DFT results

crystal	symmetry	system	functional	remark	result	observed
KZn4P3	R-3m	-	WC	-	calculated largest energy gap near the Fermi level 0.414 eV; calculated occupied-unoccupied gap 0.414 eV	-
Hf3ZrTiSe9Cl	-	sheet, middle pair	r²SCAN	-	density of states N(E) averaged over approximately EF ± 0.4 eV 0.347 states/eV per atom	-
CuAsSe	Pnma	(100) surface, 17.4 Å film	r²SCAN	-	density of states N(E) averaged over approximately EF ± 0.2 eV 0.082 states/eV per atom	-
Sc6Hf3TiN8	Cm	-	HSE	-	density of states N(E) averaged over approximately EF ± 0.4 eV 0.260 states/eV per atom; mixing enthalpy with respect to R-3m Sc3Hf2N4 and R-3m Sc3Ti2N4 5.988 meV per atom	-
Sc4HfN4	R-3m	-	optB88-vdW	doubtful: it includes the strain energy of another functional's geometry	ΔEf -2.03 eV/atom	-
FeAlSi	I4mm	-	LDA	-	density of states N(E) averaged over approximately EF ± 0.4 eV 0.482 states/eV per atom; spin polarisation in the vicinity of the Fermi level -25.01 %; maximum local spin moment 0.798 μB	-
Sc3CoAg2	Cmmm	(010)-oriented surface, slab thickness = 6.8 Å	GGA-PBEsol	-	work function φ 3.44 eV	-
GaAl3As4	I-42m	-	HSE	-	calculated largest energy gap near the Fermi level 2.119 eV; calculated occupied-unoccupied gap 2.119 eV	Ga0.25Al0.75As (alloy, F-43m): band gap = 2.0 eV (300 K, indirect, Schottky barrier photoresponse)
ordered InAs0.5Sb0.5	Pmc21	-	LAK	doubtful: it includes the strain energy of another functional's geometry	ΔEf -0.35 eV/atom	-
tantalum diarsenide	I4/mmm	(001)-oriented surface, slab thickness = 8.5 Å	optB88-vdW	-	calculated energy gap 0.00 eV	-
Au6Si	P4/mmm	Cu substituting for Au (site 2 of 3), 1 in 24	r²SCAN	-	lattice constant a 4.182 Å; unit-cell edge length c 6.980 Å; ⟨dNN⟩ (dopant site, 12-fold coordination) 2.879 Å; volume change per atom -1.057 %	-
tetragonal perovskite strontium hafnium oxide	-	Au_Hf, site fraction 1/8	HSE	doubtful: it includes the strain energy of another functional's geometry	ΔE_sub 13.01 eV	-
Y2ScInN4	Pmm2	(100) surface, 11.9 Å film	HSEsol	-	electron affinity 1.98 eV	-
Zr3VTe8	R-3m	-	rVV10	-	cell volume per atom 31.2 Å^3/atom	-
TaAu2Cu	P4/mmm	O_i^×, 32-atom supercell	r²SCAN	-	largest host-atom relaxation distance 0.540 Å	-
BaRh2P2	I4/mmm	-	LDA	-	density of states N(E) averaged over approximately EF ± 0.4 eV 0.637 states/eV per atom	-
VPt4	I4/m	-	BEEF-vdW	doubtful: it includes the strain energy of another functional's geometry	ΔEf -0.32 eV/atom	-
YRhAu2	I-4m2	-	PBEsol+DMFT	-	largest persistent d-electron local moment in the paramagnet 0.066 μB; largest instantaneous d-shell magnetic moment 1.155 μB	-
MnNiSn	F-43m	-	GGA-PBEsol	without LO-TO splitting	highest Γ-point phonon frequency 245 cm^-1	-
orthorhombic CZSiS	-	Fe_Cu, site fraction 1/8	r²SCAN	-	ΔE_sub 0.82 eV	-
Ta5NbMo6	Immm	(001) surface, 6.8 Å film	LDA	-	density of states N(E) averaged over approximately EF ± 0.2 eV 1.102 states/eV per atom	-
Pb7Se4Te3	Cm	P_Se (site 2 of 4), site fraction 1/12	GGA-PBEsol	-	lattice constant a 7.573 Å; unit-cell parameter b 4.397 Å; unit-cell edge length c 25.48 Å; ⟨dNN⟩ (dopant site, 6-fold coordination) 2.906 Å; volume change per atom -0.979 %	-
iron(III) phosphate	P-1	Va_O^× (site 1 of 4), 36-atom cell, chemical potentials of the pure elements	r²SCAN	-	formation enthalpy 4.37 eV	-
La6ZnIn	I4/mmm	(100) surface, 13.2 Å film	HSE	doubtful: it includes the strain energy of another functional's geometry	surface energy σ 0.68 J/m2	-
Y3Tl	R-3m	In_Tl, (111)-oriented, in-plane biaxial strain of +0.75%, 1 of 9 sites doped	LDA	-	density of states N(E) averaged over approximately EF ± 0.4 eV 1.215 states/eV per atom	-
RuIr3	R-3m	-	PET-OMat-S (machine-learned potential)	-	cell volume per atom 14.3 Å^3/atom	-
chalcopyrite silver aluminum diselenide	-	Ge_Al, site fraction 1/10	r²SCAN	-	lattice constant a 6.010 Å; unit-cell edge length c 11.01 Å; ⟨dNN⟩ (dopant site, 4-fold coordination) 2.541 Å; volume change per atom 0.994 %	-
CoNiCu3	R3m	(11-20)-oriented surface, slab thickness = 3.7 Å	r²SCAN	-	surface energy σ 2.11 J/m2	-
SrPdIn4	P21/m	Ca_Sr, site fraction 1/4	WC	doubtful	density of states N(E) averaged over approximately EF ± 0.4 eV 0.399 states/eV per atom	-
Ag6Cu	R-3	(10-11)-oriented surface, slab thickness = 14.2 Å	MGGAC	-	work function φ 4.14 eV	-
Co7Ni	Fm-3m	-	MEAM (force field)	-	incompressibility 210 GPa	-
V4Cr	R-3m	(10-11)-oriented surface, slab thickness = 10.3 Å	r²SCAN+rVV10	-	surface energy σ 3.37 J/m2	-